MeNH2 adsorbed on bare cubic TaN(100), distorted, molecularly adsorbed at 0.65 per nm² | rev-vdW-DF2 (remark: the same calculation in r2SCAN+rVV10 missed its lab check; the thin slab distorts; the surface is metastable, as it has a lower form) | binding energy to the surface (negative if bound) -1.47 eV
Mo(NMe2)4 adsorbed on hydroxylated monoclinic HfO2(-111), with 2.3 terminal OH and 2.3 bridging OH per nm², molecularly adsorbed at 0.76 per nm² | ωB97M-V//r2SCAN+rVV10 (remark: not checked against measurements; its spin isn't that in which it was relaxed; not fully relaxed) | binding energy to the surface (negative if bound) -2.08 eV
CH3F/Pt(111) adsorption system | optB88-vdW//rev-vdW-DF2 (remark: the same calculation in rev-vdW-DF2 missed its lab check) | ΔE_ads (negative for stable adsorption) -0.27 eV | energy of formation from CH4(g), HF(g) and H2(g) 0.80 eV
Si2Cl6 on low-cristobalite SiO2(101) with OSiMe3 and OH densities of 2.4 and 2.4 per nm², respectively, molecularly adsorbed at 0.61 per nm² | RPBE-D3//r2SCAN+rVV10 (remark: not checked against measurements; distant slab atoms move, so it may depend on the cell's size; one of several forms of this termination) | binding energy to the surface (negative if bound) -0.48 eV
N2/TiSi(210) (Si termination, lattice parameters b < c < a) | r2SCAN+rVV10//rev-vdW-DF2 (remark: the same calculation in rev-vdW-DF2 missed its lab check) | ΔE_ads (negative for stable adsorption) -0.68 eV | E_f (vs. NH3(g), H2(g)) 1.31 eV
MoO2Cl2 on freestanding 1L-WSe2, molecularly adsorbed at 0.66 per nm² | ωB97M-V//r2SCAN+rVV10 (remark: not checked against measurements) | binding energy to the surface (negative if bound) -0.50 eV
AlMe2Cl adsorbed on fluorinated wurtzite ZnO(10-10), with 11.9 F per nm², coverage 0.75 per nm², intact | RPBE-D3//r2SCAN+rVV10 (remark: not checked against measurements; counts from the monomer, though the vapour can be largely dimers; the surface is metastable, as it has a lower form; at best metastable, as a reacted form is lower in r2SCAN+rVV10; a bond of the surface opens) | binding energy to the surface (negative if bound) -1.57 eV
MeSH adsorbed on bare anatase TiO2(101), molecularly adsorbed at 0.86 per nm² | RPBE-D3//r2SCAN+rVV10 (remark: not checked against measurements) | binding energy to the surface (negative if bound) -0.82 eV
adsorbed NO on Al/Sc-terminated Al3Sc(111) | r2SCAN+rVV10//rev-vdW-DF2 (remark: the same calculation in rev-vdW-DF2 missed its lab check) | ΔE_ads (negative for stable adsorption) -3.21 eV | energy of formation from NH3(g), H2O(g) and H2(g) 1.25 eV
N2H4 adsorbed on Ru(0001) precovered with 9.8 NH per nm², 1.02 nm² cell | rev-vdW-DF2 (remark: this method missed its lab check on clean surfaces; the layer rearranges into a higher form than its reference, and a lower one may exist) | ΔE_ads (negative for stable adsorption) -0.74 eV | E_ads − E_ads(clean surface), positive if weaker 1.00 eV
2,2,6,6-tetramethyl-3,5-heptanedione (enol) adsorbed on bare Co(0001), molecularly adsorbed at 0.68 per nm² | vdW-DF2 (remark: the same calculation in r2SCAN+rVV10 missed its lab check) | binding energy to the surface (negative if bound) -0.11 eV
SiCl3F adsorbate on Ni-terminated δ-Ni2Si(100) (lattice axes b < a < c) | optB88-vdW//rev-vdW-DF2 (remark: the same calculation in rev-vdW-DF2 missed its lab check) | ΔE_ads (negative for stable adsorption) -0.93 eV | formation energy (gas-phase reference states: HF, SiH4, HCl, H2) -4.69 eV
dichloro(tetramethylethylenediamine)cobalt adsorbed on hydroxylated α-Al2O3(0001), with 15.3 bridging OH per nm², molecularly adsorbed at 0.73 per nm² | rev-vdW-DF2//r2SCAN+rVV10 (remark: not checked against measurements) | binding energy to the surface (negative if bound) -0.98 eV
adsorbed SiH2Cl2 on Ni/Si-terminated NiSi(111) | RPBE//rev-vdW-DF2 (remark: the same calculation in rev-vdW-DF2 missed its lab check) | ΔE_ads (negative for stable adsorption) 0.21 eV | energy of formation from HCl(g), SiH4(g) and H2(g) -1.22 eV
SiHI3 adsorbed on the Si-terminated CoSi2(111) surface | RPBE//rev-vdW-DF2 (remark: the same calculation in rev-vdW-DF2 missed its lab check) | ΔE_ads (negative for stable adsorption) 0.31 eV | energy of formation from HI(g), SiH4(g) and H2(g) -1.49 eV
1,2,4-triazole adsorbed on bare RuO2(110), molecularly adsorbed at 0.85 per nm² | rev-vdW-DF2 (remark: the same calculation in r2SCAN+rVV10 missed its lab check) | binding energy to the surface (negative if bound) -2.08 eV
H2S adsorbed on H-terminated Ge(110), with one H on each top Ge atom, molecularly adsorbed at 0.74 per nm² | RPBE-D3//r2SCAN+rVV10 (remark: not checked against measurements) | binding energy to the surface (negative if bound) -0.17 eV
Cr(CO)6 adsorbed on the clean Cu(111) surface, molecularly adsorbed at 1.14 per nm² | r2SCAN+rVV10 (remark: this method missed its lab check; at best metastable, as a reacted form is lower in r2SCAN+rVV10) | binding energy to the surface (negative if bound) -0.45 eV
H2 adsorbed on Al-terminated θ-CuAl2(001) | optB88-vdW//rev-vdW-DF2 (remark: the same calculation in rev-vdW-DF2 missed its lab check) | ΔE_ads (negative for stable adsorption) -0.06 eV
CH3F adsorbed on N/Ti-terminated TiN(100) | r2SCAN+rVV10//rev-vdW-DF2 (remark: the same calculation in rev-vdW-DF2 missed its lab check) | ΔE_ads (negative for stable adsorption) -0.49 eV | energy of formation from CH4(g), HF(g) and H2(g) 0.71 eV
SiH2I2 on an initially clean (100) surface of Si0.5Ge0.5 with tilted (buckled) dimers in a p(2×2) arrangement, molecularly adsorbed at 0.82 per nm² | RPBE-D3//r2SCAN+rVV10 (remark: the same calculation in r2SCAN+rVV10 missed its lab check; one random arrangement of the alloy; at best metastable, as a reacted form is lower in r2SCAN+rVV10) | binding energy to the surface (negative if bound) -0.66 eV
H2S adsorbed on β-Si3N4(10-10) with 4.5 NH2 and 4.5 NH per nm², coverage 0.76 per nm², intact | RPA@PBEsol//r2SCAN+rVV10 (remark: not checked against measurements) | binding energy to the surface (negative if bound) -0.27 eV
TiBr4 on the Si(100)-(2×1):Cl surface, one Cl on every dimer atom, molecularly adsorbed at 0.85 per nm² | HSE06-D3//r2SCAN+rVV10 (remark: not checked against measurements) | binding energy to the surface (negative if bound) -0.50 eV
C2H4 adsorbed on Si-terminated C54-TiSi2(111) | r2SCAN+rVV10//rev-vdW-DF2 (remark: the same calculation in rev-vdW-DF2 missed its lab check) | ΔE_ads (negative for stable adsorption) -1.00 eV | E_f (vs. CH4(g), H2(g)) 1.62 eV
adsorbed CH3NCCH2 on Al/Ni-terminated NiAl(110) | r2SCAN+rVV10//rev-vdW-DF2 (remark: the same calculation in rev-vdW-DF2 missed its lab check) | ΔE_ads (negative for stable adsorption) -2.21 eV | energy of formation from CH4(g), NH3(g) and H2(g) 3.48 eV
N2 adsorbed on the clean Mo(110) surface, molecularly adsorbed at 0.89 per nm² | r2SCAN+rVV10 (remark: this method missed its lab check) | binding energy to the surface (negative if bound) -1.80 eV
SiH3(NMe2) adsorbed on bare In0.5Ga0.5As(110), molecularly adsorbed at 0.69 per nm² | RPBE-D3//r2SCAN+rVV10 (remark: the same calculation in r2SCAN+rVV10 missed its lab check; the alloy is an ordered stand-in) | binding energy to the surface (negative if bound) -0.72 eV
surface-bound C2H6 on IrSi (011) in the b < a < c axis setting, Si-terminated | optB88-vdW//rev-vdW-DF2 (remark: the same calculation in rev-vdW-DF2 missed its lab check) | ΔE_ads (negative for stable adsorption) -0.31 eV | E_f (vs. CH4(g), H2(g)) 0.40 eV
cyclo[C(CH3)(SiH3)CHCHCHCH]* on Si-terminated PtSi(011) (lattice axes b < a < c) | r2SCAN+rVV10//rev-vdW-DF2 (remark: the same calculation in rev-vdW-DF2 missed its lab check) | ΔE_ads (negative for stable adsorption) -2.19 eV | energy of formation from CH4(g), SiH4(g) and H2(g) 5.28 eV
NO/Ir(111) adsorption system | RPBE//rev-vdW-DF2 (remark: the same calculation in rev-vdW-DF2 missed its lab check) | ΔE_ads (negative for stable adsorption) -1.55 eV | energy of formation from NH3(g), H2O(g) and H2(g) 2.55 eV
AlCl3 adsorbed on zinc-blende ZnS(110), with one H2S for each top Zn, a third of them split into SH and H, coverage 0.82 per nm², intact | HSE06-D3//r2SCAN+rVV10 (remark: not checked against measurements; counts from the monomer, though the vapour can be largely dimers) | binding energy to the surface (negative if bound) -1.78 eV
SiHMe3 adsorbed on 4H-SiC(0001), with one H on each top Si atom, molecularly adsorbed at 1.02 per nm² | rev-vdW-DF2//r2SCAN+rVV10 (remark: not checked against measurements) | binding energy to the surface (negative if bound) -0.26 eV